Calculated properties

formula  symmetry  case  functional  remark  result
wurtzite GaN  P63mc  H in an interstitial position adjacent to a F substitutional on N, total magnetic moment 0 μB for q = +3 and 1 μB for q = +2  HSE06  one charge is never the lowest (negative U); the pair isn't bound at some charges; one vibration describes it poorly; such values missed their lab check  HR factor, q = +3, starting at the q = +2 geometry 39; ħΩ (charge +3, +3/+2 configuration coordinate) 29 meV; ħΩ (charge +2, +3/+2 configuration coordinate) 27 meV; emission FWHM at 0 K for hole capture in charge state +2 0.49 eV
α-quartz SiO2  -  Li in an interstitial position adjacent to a S substitutional on O, total magnetic moment 0 μB for q = +1 and 1 μB for q = 0  r²SCAN  a lower electronic state was found; one charge is never the lowest (negative U); the pair isn't bound at some charges; one vibration describes it poorly; such values missed their lab check  HR factor, q = +1, starting at the q = 0 geometry 88; ħΩ (charge +1, +1/0 configuration coordinate) 49 meV; ħΩ (charge 0, +1/0 configuration coordinate) 36 meV; emission FWHM at 0 K for hole capture in charge state 0 0.55 eV
hexagonal GeO2  -  Ge vacancy defect, total magnetic moment 1 μB for q = -3 and 0 μB for q = -4  r²SCAN  one charge is never the lowest (negative U); an unsure charge correction; one vibration describes it poorly; from an extrapolated curve; such values missed their lab check  HR factor, q = -3, starting at the q = -4 geometry 83
β-Ga2O3  C2/m  Hf on Ga's site next to a vacancy of Ga, on the Ga site with 4 O neighbours at a mean 1.84 Å and the Ga site with 4 O neighbours at a mean 1.84 Å, net spin 2 μB at charge +2 and 1 μB at charge +1  r²SCAN  the spin is unsure; one charge is never the lowest (negative U); the pair isn't bound at some charges; one vibration describes it poorly; from an extrapolated curve; such values missed their lab check  HR factor, q = +2, starting at the q = +1 geometry 45
wurtzite ZnO  P63mc  C on O's site, net spin 0 μB at charge +6 and 1 μB at charge +5, in a metastable form at charge +6  HSE06  one charge is never the lowest (negative U); an unsure charge correction; one vibration describes it poorly; such values missed their lab check  HR factor, q = +6, starting at the q = +5 geometry 87; ħΩ (charge +6, +6/+5 configuration coordinate) 16 meV; ħΩ (charge +5, +6/+5 configuration coordinate) 14 meV
hexagonal La2O3  P-3m1  Sn substitutional on La, net spin moment: 0 μB for charge +1, 1 μB for charge 0, metastable defect configuration for charge 0  HISS  one charge is never the lowest (negative U); one vibration describes it poorly; from an extrapolated curve; such values missed their lab check  HR factor, q = 0, starting at the q = +1 geometry 94
HfZrO4  Pc  Zn substitutional on Hf, total magnetic moment 0 μB for q = 0 and 1 μB for q = -1  HISS  a lower electronic state was found; one charge is never the lowest (negative U); one vibration describes it poorly; from an extrapolated curve; such values missed their lab check  HR factor, q = -1, starting at the q = 0 geometry 130
sapphire (Al2O3)  -  W in an interstitial position, total magnetic moment 1 μB for q = +5 and 0 μB for q = +4  r²SCAN  one charge is never the lowest (negative U); the same atoms are lower as another defect; it has rearranged away from the named sites; a lower electronic state was found; an unsure charge correction; one vibration describes it poorly; such values missed their lab check  HR factor, q = +5, starting at the q = +4 geometry 38; ħΩ (charge +5, +5/+4 configuration coordinate) 41 meV; HR factor, q = +4, starting at the q = +5 geometry 32; ħΩ (charge +4, +5/+4 configuration coordinate) 47 meV; spectral width of the emission at T = 0 K (e⁻ capture, initial q = +5) 0.53 eV
diamond cubic Si  Fd-3m  substitutional Sb adjacent to substitutional Bi, total magnetic moment 1 μB for q = +1 and 0 μB for q = 0  DD-r2SCAN  it has rearranged away from the named sites; the pair isn't bound at some charges; one vibration describes it poorly; such values missed their lab check  HR factor, q = +1, starting at the q = 0 geometry 50; ħΩ (charge +1, +1/0 configuration coordinate) 8 meV; ħΩ (charge 0, +1/0 configuration coordinate) 8 meV; emission FWHM at 0 K for hole capture in charge state 0 0.11 eV
baddeleyite-type HfO2  -  H in an interstitial position adjacent to a Ti substitutional on Hf, net spin moment: 1 μB for charge 0, 0 μB for charge -1, metastable defect configuration for charge 0  r²SCAN  one charge is never the lowest (negative U); one vibration describes it poorly; such values missed their lab check  HR factor, q = 0, starting at the q = -1 geometry 31; ħΩ (charge 0, 0/-1 configuration coordinate) 86 meV; ħΩ (charge -1, 0/-1 configuration coordinate) 67 meV